Simulation summary

At the ωB97X-D3(BJ) level, gaseous Ni(CO)(PMe3) (name: carbonyl(trimethylphosphine)nickel) shows a Ni Hirshfeld charge of -0.20 e, a Hirshfeld charge on the CO ligand of -0.09 e and a Hirshfeld charge on the trimethylphosphine ligand of 0.29 e.
According to PBEsol on HSE06 geometries, Sc_Si in α-quartz silicon dioxide (charge +1, spin 1, about C1 symmetry, nucleus: O with 2 Si at 1.61 Å, 2.57 Å from the atom with the most spin) (remark: a lower, rearranged state exists) has a ¹⁷O hyperfine coupling (Axx + Ayy + Azz)/3 of -9.18 MHz, a uniaxial hyperfine constant b of the oxygen-17 nucleus (A∥ = a + 2b) of -4.66 MHz, a nuclear quadrupole coupling constant of ¹⁷O of -4.86 MHz and a Voronoi atomic spin population ρ of 0.058 electrons.
According to optB88-vdW//r2SCAN+rVV10, the reaction O-H* + Ru(EtCp)2 → O-Ru(EtCp)* + EtCpH (Ru(EtCp)2 = bis(ethylcyclopentadienyl)ruthenium) at a full inhibitor layer of acetic acid (bound by AcOH + OH* → C2H3O2* + H2O; 5.4 per nm²), less one molecule per cell, on amorphous Al₂O₃ surface with an OH density of 7.2 nm⁻² (in-plane cell area 1.11 nm²) (remark: not checked against measurements; from a constrained structure, not a true saddle; one patch of a glass that a learned potential made; the reference layer relaxed to a lower form; the slab has a lower form) has an ETS relative to the separated reactants of 1.35 eV, a surface reaction barrier starting from the adsorbed state of 2.51 eV and a transition-state energy difference between the inhibited and uninhibited surfaces (inhibited − uninhibited, each at its best site) of 0.81 eV.
According to HSE06 hybrid DFT, Ga_Ti in rutile (titania) (charge +1, spin 1, about Cs symmetry, nucleus: O with 3 Ti at 1.92 to 2.02 Å, 2.75 Å from the atom with the most spin, mean of 4 alike) has a ¹⁷O hyperfine coupling (Axx + Ayy + Azz)/3 of -1.68 MHz, a uniaxial hyperfine constant b of the oxygen-17 nucleus (A∥ = a + 2b) of -1.87 MHz, a nuclear quadrupole coupling constant of ¹⁷O of 1.69 MHz, a quadrupole asymmetry parameter of 0.75, a Voronoi atomic spin population ρ of 0.019 electrons and a s contribution to the site's PAW-sphere spin magnetisation of 0.001 electrons.
According to r2SCAN-D4/SMD//B3LYP-D4, hydrolytic cleavage of the silicon–oxygen bond of the SiO₂ model compound Si(OH)₃-OSi(OH)₃ by H₃O⁺ in aqueous acid (2 additional explicit water molecules, 1 M etchant, associative mechanism) (remark: this method missed its lab check; in ωB97M-V/SMD it lies below a neighboring minimum, so is no barrier from that side; probably too high, as the hydronium must stay beside the bond) has a G_rel of the Si–O bond-forming, H-transfer transition state TS1 (25 °C, zero at separated reactants) of 73.0 kJ/mol.
According to rev-vdW-DF2, SiH2F2 adsorbed on Ni/Si-terminated NiSi(010) (axes b < a < c) (remark: this method missed its lab check on binding energies) has a Gibbs adsorption energy within the harmonic approximation at 200 °C and 10 Pa of 0.41 eV, a Gibbs adsorption energy within the harmonic approximation at 300 °C and 10 Pa of 0.67 eV and a Gibbs adsorption energy within the harmonic approximation at 400 °C and 10 Pa of 0.92 eV.
At the r2SCAN+rVV10//rev-vdW-DF2 level, cyclo-C(CHCH)CCHCHCH adsorbed on Rh(211) (remark: the same calculation in rev-vdW-DF2 missed its lab check; the slab's lower magnetic state isn't used) shows a formation energy referenced to gas-phase CH₄ and H₂ of 6.69 eV.
At the r2SCAN with semicore states level, a Zn atom (bonded to 3 O at 1.85 to 1.96 Å) in melt-quenched amorphous InGaZnO₄ (quench rate 270 K/ps) (defect-free quenched configuration #2) (remark: such values missed their lab check; a learned potential made the glass) shows a C_Q(⁶⁷Zn) of 54.9 MHz.
According to HSE06 hybrid DFT, Cl_Se in 2H-molybdenum(IV) selenide (Δμi = 0 for all elements, relative to the elemental phases) (remark: not checked against measurements) has a defect formation energy at mid-gap of 0.78 eV, a thermodynamically stable charge state at EF = E_VBM + Eg/2 of 1 e, an E_f(q = +1, EF = E_VBM) of 0.07 eV and an E_f(q = -1, EF = E_VBM) of 2.37 eV.
According to r2SCAN+rVV10, SiMe3(NMe2) adsorbed on amorphous Si3N4 with 4.3 NH2 and 4.3 NH per nm² (coverage 0.86 × 10¹⁴ cm⁻², molecular state) (remark: one small patch, and a learned potential made the glass; the surface is metastable, as it has a lower form) has a net Bader charge of the adsorbate of 0.01 e and an adsorption-induced vacuum level shift of -0.19 eV.
At the r2SCAN ΔSCF on r2SCAN+rVV10 geometries level, a surface Ti atom (bonded to 5 N, and to Cl of the adsorbate; level with the adsorbate-free surface's top heavy atom; one of 5 alike) beside the adsorbed product of the step MoCl5 → MoCl4* + Cl* on pristine TiN(100) (0.86 nm⁻² coverage) (remark: its lab check passed, but had no case like this; its calibration, in a metal, may not carry over; the product may have lower forms) shows a BE(Ti 2p3/2) relative to the Fermi edge with single-line experimental calibration of 454.44 eV.
According to r2SCAN+rVV10, the ligand transfer F* + AlCl(CH3)2 → CH3* + AlFCl(CH3), which hands CH3 to a top Hf atom (originally bonded to 5 F and 1 O) on a-HfO₂ with 6.7 F/nm² (1.19 nm² slab cell) (remark: one patch of a glass that a learned potential made; the surface is metastable, as it has a lower form) has a zero-point correction to the activation barrier from the adsorbed state of -0.02 eV, a change in zero-point energy from the separated reactants to the transition state of 0.05 eV, a zero-point energy contribution to the adsorption energy prior to reaction of 0.07 eV and a zero-point energy correction to the reaction energy, from separated reactants to separated products of 0.00 eV.
According to RPBE on rescaled r2SCAN geometries, a freestanding 0.68-nm-thick (110)-oriented thin film of tetragonal tungsten silicide [I4/mmm] (3-atomic-layer slab, ordered H adsorption on the top side at a coverage of 5.6 × 10¹⁴ atoms/cm²) has a N(EF) per atom of the conductor of 0.736 states/(eV atom).
At the binary-encounter-Bethe (BEB) theory on Hartree-Fock orbitals with an ωB97M-V threshold level, gaseous La(OH)3 (name: trihydroxolanthanum) (remark: not checked against measurements; Hartree-Fock's electronic state may differ from DFT's) shows a k_ion (Maxwellian electrons, kBT = 2 eV) of 1.8e-16 m³/s, a k_ion (Maxwellian electrons, kBT = 3 eV) of 1.7e-15 m³/s, a k_ion (Maxwellian electrons, kBT = 5 eV) of 1.2e-14 m³/s and a k_ion (Maxwellian electrons, kBT = 10 eV) of 6.5e-14 m³/s.
According to RPBE ΔSCF on r2SCAN+rVV10 geometries, an N atom (bonded to 2 C and Hf, and to Mo of the surface; one of 3 alike) of intact adsorbed Hf(NMe2)4 on clean (110) surface of molybdenum (0.89 nm⁻² coverage) (remark: its lab check passed, but had no case like this) has a BE(N 1s) relative to the Fermi edge with single-line experimental calibration of 398.73 eV.
According to r2SCAN+rVV10, wurtzite AlN co-doped with Ca (4.17% of cation sites) and V (2.08% of cation sites) (stress-free, single Al₄₅Ca₂VN₄₈ special quasirandom structure, collective polarization reversal through the hexagonal-BN-like intermediate) (remark: not checked against measurements) has a ferroelectric switching energy barrier of 206.7 meV per formula unit, an energy of the switched state relative to the initial state, with the dopant sites unchanged of 0.8 meV per formula unit and a spontaneous polarisation along c, taken as half the switched charge of 131.9 μC/cm².
According to r2SCAN+rVV10 on rev-vdW-DF2 geometries, an ordered monolayer of the phosphonic acid C8H19O3P (R-PO(OH)2 → RPO3* + H2, R = octyl) on (111) face of bare copper (5.21 molecules per square nanometre, with 2 in the computational cell) (remark: not checked against measurements; includes a rearrangement of the surface) has a monolayer formation energy per molecule from the uncoated substrate and the vapor (negative values favorable) of -1.39 eV.
According to DFT-LDA, cerium-doped HfO₂ in the polar Pca2_1 phase, Ce on 6.25% of cation sites ((111) thin film under -1% epitaxial strain, equal biaxial, one Hf₃₀Ce₂O₆₄ SQS supercell, single-domain, Cartesian 1 along the longest lattice vector of the polar cell, 3 along +P with fluorite as the zero of polarization) (remark: not checked against measurements) has a piezoelectric modulus d33,f of a laterally clamped film along the surface normal of -2.23 pm/V.
According to LAK on r2SCAN geometries, an In atom (with a share of the trapped electrons; neighbours O at 2.10, 2.33, 2.44 and 2.46 Å; nearest metal Zn at 2.66 Å; 3.22 Å from the defect) at interstitial H (charge -1; as a hydroxyl; nearest metals In at 2.5 Å, Zn at 2.5 Å, In at 2.9 Å, Zn at 3.0 Å and In at 3.2 Å) in In-Ga-Zn oxide (amorphous, 2:2:1 metal atomic ratio) (remark: such values missed their lab check, which had only other elements; a learned potential made the glass; metals trap two of the electrons, and in HSE06 such forms are almost never as stable as charge +1; includes a lasting rearrangement of the glass) has a ¹¹⁵In C_Q of -363 MHz and a η (EFG) of 0.73.
At the PBEsol on HSE06 geometries level, the model's 28 Ge atoms bonded to four O in the amorphous GeO2 in a stack of GeO₂/Ge(110) (remark: atoms' shifts narrowly missed their lab check; one small model of the interface; includes this model's interface dipole) shows a mean Ge 2p chemical shift (initial state) from the average binding energy in the bulk-like Ge region of 0.07 eV, a minimum Ge 2p binding-energy shift in the initial-state approximation, referenced to the mean line inside the germanium of -0.17 eV and a max. initial-state Ge 2p BE shift (vs. mean BE in the Ge interior) of 0.29 eV.
At the RPBE//rev-vdW-DF2 level, NiCl₂(a) + H(a) → NiCl(a) + HCl(a) on NiSi₂(111) (Si-terminated) (remark: this method puts whole depositions too far uphill) shows a ΔE_rxn (species adsorbed separately) of 0.27 eV.
At the r2SCAN meta-GGA level, an In atom (bonded to 5 O at 2.09 to 2.23 Å) in amorphous In-Ga-Zn oxide (In:Ga:Zn = 2:3:1) (defect-free, quenched sample 1) (remark: such values missed their lab check, which had only other elements; a learned potential made the glass) shows a ¹¹⁵In C_Q of -188 MHz and a η (EFG) of 0.12.
According to r2SCAN+rVV10, polar orthorhombic (Pca21) HfO2 with N on 3.12% of the anion sites and compensating vacancies on 1.56% of the O sites (stress-free, Hf32O61N2 cell, uniform polarization reversal through the tetragonal structure) has a mean anion displacement between the two polarization states, relative to the cations of 0.539 Å and a Z* of an anion averaged over its travel of -1.96 e.
At the scalar-relativistic MP2 level, an isolated pair of neutral Ar and Tc atoms (lowest electronic state found, relative to the separate atoms) (remark: not checked against measurements) shows an E_int at R = 1.3 Å of 34.43 eV, an E_int at R = 1.4 Å of 23.26 eV, an E_int at R = 1.5 Å of 15.80 eV, an E_int at R = 1.6 Å of 10.78 eV, an E_int at R = 1.8 Å of 5.529 eV and an E_int at R = 2 Å of 2.778 eV.